Computed values

At the DFT (PBEsol) level, Cd1 Co1 Fe14 (Cmmm) (+2.4% biaxial strain in the (001) plane) shows a net magnetization of 2.17 μB per atom.
At the DFT-LDA level, TaCoRh6 (P4/mmm) shows a net magnetization of 0.33 μB per atom.
At the vdW-DF level, Nb1 Se4 V1 (Pm) (on the lattice of NbMoSe4) shows a net magnetization of 0.33 μB per atom.
According to HSE06 hybrid DFT, Co1 Hg4 Y5 (P4/mmm) (at 1 GPa) has a net magnetization of 0.07 μB per atom.
At the r2SCAN+rVV10 level, Mo3VTe8 (Pmm2) shows a net magnetization of 0.07 μB per atom.
At the DFT (PBEsol) level, Cu3 Mn1 Ni1 Pd4 (Fmm2) (at 4 GPa) shows a net magnetization of 0.51 μB per atom.
According to r2SCAN meta-GGA, Fe3 Ni7 Pd1 Pt1 (Fmmm) (Fmmm order with 80% unlike pairs) has a net magnetization of 1.30 μB per atom.
At the WC level, a sheet of AmOBr shows a net magnetization of 2.00 μB per atom.
At the PBEsol+SOC level, Al1 Co7 (Fm-3m) (+1.6% biaxial strain in the (001) plane) shows a net magnetization of 1.26 μB per atom.
At the HSE06 hybrid DFT level, Al4 Cu5 Ru1 (P3m1) shows a net magnetization of 0.13 μB per atom.
According to MS0, CoPt7 (Fm-3m) (+2% biaxial strain in the (001) plane) (remark: doubtful) has a net magnetization of 0.46 μB per atom.
According to HSE06 hybrid DFT, Fe8Co4GaGe3 (P-43m) has a net magnetization of 1.78 μB per atom.
At the MGGAC level, Co1 Ir1 Ti4 (P4/mmm) (remark: doubtful) shows a net magnetization of 0.09 μB per atom.
According to r2SCAN meta-GGA, Cd8 Nb1 Ti1 (P4/m) has a net magnetization of 0.45 μB per atom.
According to DFT (PBEsol), CoRhPt4 (Cmmm) has a net magnetization of 0.56 μB per atom.
According to DFT (PBEsol), Co1 Cu1 Ir1 Ti1 (F-43m) has a net magnetization of 0.24 μB per atom.
At the DFT (PBEsol) level, Al3 Co3 Cu1 Ir1 (P4mm) shows a net magnetization of 0.44 μB per atom.
At the r2SCAN meta-GGA level, Gd2Pd6In (P-3m1) (+1.5% uniaxial strain along [0001]) shows a net magnetization of 1.60 μB per atom.
At the PBEsol+SOC level, Fe4Co4PtNi (Amm2) (at 15 GPa) shows a net magnetization of 1.54 μB per atom.
According to r2SCAN meta-GGA, Sr3Cr2N8 (R-3m) (on the lattice of Sr3Cr2O8) has a net magnetization of 0.46 μB per atom.
At the r2SCAN meta-GGA level, Cu2 O10 P2 U1 (C2/m) shows a net magnetization of 0.00 μB per atom.
At the PBEsol+U level, Ag1 Gd1 Mg2 (I4/mmm) shows a net magnetization of 0.00 μB per atom.
At the r2SCAN meta-GGA level, Co2 Cu3 Ni2 (Imm2) (-0.5% uniaxial strain along [001]) shows a net magnetization of 0.71 μB per atom.
At the r2SCAN meta-GGA level, Fe6BSi2 (P-62m) (+3% biaxial strain in the (0001) plane) shows a net magnetization of 1.49 μB per atom.
According to BEEF-vdW, In2VF6 (C2/m) (spins ferromagnetic) has a net magnetization of 0.11 μB per atom.
At the DFT (PBEsol) level, Ag1 Co7 Ta4 (R-3m) (-3% uniaxial strain along [1-100], other dimensions held) shows a net magnetization of 0.00 μB per atom.
According to LDA+SOC, Ti5Fe4Rh (P4/mmm) has a net magnetization of 0.04 μB per atom.
According to PBEsol+SOC, Mn5 Rh1 (P4/mmm) has a net magnetization of 3.10 μB per atom.
According to r2SCAN meta-GGA, Mn2 Pb3 Sn1 (Fmm2) (+2.4% biaxial strain in the (001) plane, other dimensions held) has a net magnetization of 1.26 μB per atom.
According to HSE06 hybrid DFT, Ti2Si2O7 (C2/m) (on the lattice of Sc2Si2O7) has a net magnetization of 0.18 μB per atom.
At the DFT (PBEsol) level, ScTiCoZn (P4mm) shows a net magnetization of 0.05 μB per atom.
At the MS-PBEl level, FeNb2Ga2 (P4/mbm) shows a net magnetization of 0.43 μB per atom.